Computed values

Crystal	Symmetry	Method	Result
Pd9MoV2	P4/mmm, No. 123	r2SCAN + SOC	m_orb(V) for M ∥ c 0.003 Bohr magnetons; m_orb(Mo) for M ∥ c -0.029 Bohr magnetons; V orbital moment for magnetization along the a axis -0.004 Bohr magnetons; Mo orbital moment for magnetization along the a axis -0.023 Bohr magnetons
Ga4Ir2Mn	R-3m, No. 166	r2SCAN + SOC	m_orb(Mn) for M ∥ c 0.037 Bohr magnetons; m_orb(Ir) for M ∥ c 0.000 Bohr magnetons; Mn orbital moment for magnetization along the a axis 0.036 Bohr magnetons; Ir orbital moment for magnetization along the a axis 0.008 Bohr magnetons
ZnFeCaP	P4/nmm, No. 129	r2SCAN + SOC	orbital magnetic moment of iron with spins along [1 −1 0] 0.055 Bohr magnetons; m_orb(Fe) for M ∥ c 0.047 Bohr magnetons
Au12Cu3Cr	P4/mmm, No. 123	r2SCAN + SOC	m_orb(Cr) for M ∥ c -0.032 Bohr magnetons; Cr orbital moment for magnetization along the a axis -0.028 Bohr magnetons
Mn2CrV8	C2/m, No. 12	r2SCAN + SOC	orbital magnetic moment of manganese with spins along the b axis 0.008 Bohr magnetons; Mn orbital moment for magnetization along [−0.11 0 1] 0.009 Bohr magnetons
Co8TaHf2Sc	R3m, No. 160	r2SCAN + SOC	m_orb(Sc) for M ∥ c -0.028 Bohr magnetons; m_orb(Ta) for M ∥ c 0.016 Bohr magnetons; Sc orbital moment for magnetization along the a axis -0.018 Bohr magnetons; Ta orbital moment for magnetization along the a axis 0.013 Bohr magnetons
ZnCo2Fe	P4/mmm, No. 123	r2SCAN + SOC	m_orb(Fe) for M ∥ c 0.048 Bohr magnetons; Fe orbital moment for magnetization along the a axis 0.046 Bohr magnetons
TiCoAl2	P4/mmm	r2SCAN + SOC	Co orbital moment for magnetization along the a axis 0.035 Bohr magnetons; m_orb(Co) for M ∥ c 0.031 Bohr magnetons
Ni12Fe3Cr	P4/mmm, No. 123	r2SCAN + SOC	m_orb(Cr) for M ∥ c -0.004 Bohr magnetons; Cr orbital moment for magnetization along the a axis -0.006 Bohr magnetons
NiCo2	C2/m, No. 12	r2SCAN + SOC	Ni orbital moment for magnetization along [1 0 −0.91] 0.047 Bohr magnetons; Ni orbital moment for magnetization along [0.47 0 1] 0.044 Bohr magnetons
NiCo3	P2_1/m, No. 11	r2SCAN + SOC	orbital magnetic moment of nickel with spins along the b axis 0.040 Bohr magnetons
TcRb2Br5Cl	I4mm, No. 107	r2SCAN + SOC	m_orb(Tc) for M ∥ c 0.034 Bohr magnetons; orbital magnetic moment of technetium with spins along [1 −1 0] 0.015 Bohr magnetons
CoLaSi	P4/nmm, No. 129	r2SCAN + SOC	m_orb(Co) for M ∥ c 0.038 Bohr magnetons; orbital magnetic moment of cobalt with spins along [1 −1 0] 0.039 Bohr magnetons
MnFeIr2	P4/mmm	r2SCAN + SOC	m_orb(Ir) for M ∥ c 0.086 Bohr magnetons; Fe orbital moment for magnetization along the a axis 0.098 Bohr magnetons; Ir orbital moment for magnetization along the a axis 0.114 Bohr magnetons
Co3LaB	Imma, No. 74	r2SCAN + SOC	La orbital moment for magnetization along the a axis -0.018 Bohr magnetons; B orbital moment for magnetization along the a axis -0.003 Bohr magnetons; m_orb(La) for M ∥ c -0.014 Bohr magnetons; m_orb(B) for M ∥ c -0.003 Bohr magnetons
FeH3	Pm-3m, No. 221	r2SCAN + SOC	Fe orbital moment for magnetization along the a axis 0.053 Bohr magnetons; orbital magnetic moment of iron with spins along the b axis 0.041 Bohr magnetons
Ga2Co5V	I4/mmm, No. 139	r2SCAN + SOC	m_orb(V) for M ∥ c 0.012 Bohr magnetons; V orbital moment for magnetization along the a axis 0.010 Bohr magnetons
Ga2MnSrGe	P4/mmm, No. 123	r2SCAN + SOC	m_orb(Mn) for M ∥ c 0.010 Bohr magnetons; Mn orbital moment for magnetization along the a axis 0.014 Bohr magnetons
GaCo4Mn2Si	R-3m, No. 166	r2SCAN + SOC	m_orb(Mn) for M ∥ c 0.016 Bohr magnetons; Mn orbital moment for magnetization along the a axis 0.016 Bohr magnetons
Ga8FeZr2	P4/mmm, No. 123	r2SCAN + SOC	m_orb(Fe) for M ∥ c 0.050 Bohr magnetons; Fe orbital moment for magnetization along the a axis 0.052 Bohr magnetons
RuCoNbSc	P4mm, No. 99	r2SCAN + SOC	Ru orbital moment for magnetization along the a axis 0.000 Bohr magnetons
Rh6CrV	P-6m2, No. 187	r2SCAN + SOC	m_orb(Cr) for M ∥ c 0.008 Bohr magnetons; Cr orbital moment for magnetization along the a axis 0.011 Bohr magnetons
CrTaSi	Pnma, No. 62	r2SCAN + SOC	m_orb(Ta) for M ∥ c -0.008 Bohr magnetons; m_orb(Cr) for M ∥ c 0.003 Bohr magnetons; Ta orbital moment for magnetization along the a axis -0.001 Bohr magnetons; Cr orbital moment for magnetization along the a axis 0.001 Bohr magnetons
GaZn2Cr	P4/mmm, No. 123	r2SCAN + SOC	Cr orbital moment for magnetization along the a axis -0.018 Bohr magnetons; orbital magnetic moment of chromium with spins along the b axis -0.016 Bohr magnetons